With LAK on r2SCAN geometries, we obtain for an In atom (bonded to 5 O at 2.08 to 2.20 Å) in amorphous InGaZnO4 (cooled at 270 K/ps) (defect-free, quenched sample 8) (remark: such values missed their lab check, which had only other elements; a learned potential made the glass) a nuclear quadrupole interaction constant C_Q(¹¹⁵In) of 256 MHz.

With PBEsol in Quantum ESPRESSO on r2SCAN+rVV10 geometries, we obtain for a shorted capacitor of wurtzite ZnO (0001) between Pd(111) electrodes (8 cation planes thick, fcc Pd strained to fit the film, abrupt single-domain model) (remark: not checked against measurements; sensitive to spin; a band edge is near the Fermi level in r2SCAN+rVV10, so carriers may spill into the film) an out-of-plane electric field in the film (negative when opposite to the polarization) of 0.9 MV/cm.

With rev-vdW-DF2//r2SCAN+rVV10, we obtain for trisilylamine adsorbed on fluorinated monoclinic HfO2(001), with 7.6 bridging F per nm² (molecularly adsorbed at 0.95 per nm²) (remark: not checked against measurements; one of several forms of this termination; the surface is metastable, as it has a lower form; at best metastable, as a reacted form is lower in r2SCAN+rVV10) an adsorption energy E_ads (negative = exothermic) of -0.81 eV.

With B3LYP-D4/C-PCM with 12 explicit outer waters, we obtain for the aqueous species Hf(OH)2(H2O)6²⁺ (DD-8 geometry, singlet) an average hafnium–hydroxide bond distance of 2.063 Å, a mean Hf–O(water) bond distance of 2.304 Å, a mean H-bond count with outer waters (solute as donor) of 9 and an average number of hydrogen bonds accepted from outer-sphere water molecules of 2.5.

Calculations on off-center Cl on Al's site in Pd2Al3 (P-3m1) (aluminum site, Wyckoff 1a) with r2SCAN (remark: not checked against measurements) yield a formation energy above that of the most favorable Cl site, at the Pd-rich extreme where the formation energy of a native defect falls to zero of 0.90 eV, a formation energy above that of the most favorable Cl site, at the Al-rich extreme where the formation energy of a native defect falls to zero of 2.57 eV and a relative formation energy of Cl (most stable site = 0) at chemical potentials midway between the two limits of 1.69 eV.

Calculations on hexagonal GaN (P63mc) with O substituting for 6.25% of the N atoms (2.7×10²¹ cm⁻³) (without spin-orbit coupling, periodic arrangement of neutral dopant atoms, undoped bulk r2SCAN cell dimensions) with LAK on r2SCAN geometries (remark: not checked against measurements) yield an εF − εc for the undoped host with a jellium background at matched electron concentration of 1.865 eV.

Calculations on gaseous MoH(CO) (name: carbonylhydridomolybdenum) with r2SCAN-D4//ωB97X-D3(BJ) yield an E_elec(S = 3/2) − E_elec(S = 5/2) of 0.10 eV.

With r2SCAN+rVV10, we obtain for Mo(CO)6 adsorbed on a full inhibitor layer of trimethoxy(propyl)silane (bound by Si(nPr)(OMe)3 → SiC5H13O2* + CH2O* + ½ H2; 2.0 per nm²), less one molecule per cell, on clean (110) facet of Mo (in-plane cell area 1.54 nm²) (remark: not checked against measurements; the adsorbed molecule has taken so much charge that it has all but reacted; the inhibitors move aside, over an unknown barrier) an energy of molecular adsorption, with negative values meaning bound of -5.55 eV.

With r2SCAN, we obtain for Mg/Si co-doped zinc-blende AlN (25% Mg and 25% Si, as fractions of cation sites) (σ = 0, single SQS configuration, Al24Mg12Si12N48) (remark: not checked against measurements) a ΔE vs. wurtzite (B4) of 53.3 meV per formula unit.

With HSE06, we obtain for N on Ge's site in diamond-cubic Ge (Fd-3m) (at the measured lattice, charge 0, spin 1/2, about C3v symmetry, nucleus: Ge with 1 N at 2.10 Å and 3 Ge at 2.50 Å, 3.44 Å from the atom with the most spin) (remark: probably depends on the cell's size; sensitive to the k-mesh) a site spin magnetisation (Voronoi-cell integration) of 0.059 electrons, a spin-up minus spin-down s occupation in the atom's PAW sphere of 0.002 electrons, a site-projected net spin of p character (PAW sphere) of 0.025 electrons and a d-orbital spin population in the atom's PAW sphere of 0.001 electrons.

Calculations on an O atom (bonded to 2 Ga and 1 Zn; 3.43 Å from the defect) at interstitial H (charge -1; as a hydroxyl; nearest metals Ga at 2.6 Å, Zn at 2.7 Å, Ga at 3.1 Å, Ga at 3.2 Å and Ga at 3.3 Å) in amorphous gallium zinc oxide with an atomic Ga:Zn ratio of 5:1 with HSE06 on r2SCAN geometries (remark: such values missed their lab check; a learned potential made the glass; metals trap two of the electrons, and in HSE06 such forms are almost never as stable as charge +1; includes a lasting rearrangement of the glass) yield a ¹⁷O quadrupole coupling C_Q (eQV_zz/h) of 3.93 MHz.

With rev-vdW-DF2, we obtain for the dissociation of adsorbed Ta(CH3O)2(NH) to adsorbed Ta(CH3O)2 and NH on N-terminated ε-TaN(10-11) (remark: this method puts whole depositions too far uphill) a reaction energy for separately adsorbed reactants and products of 0.42 eV.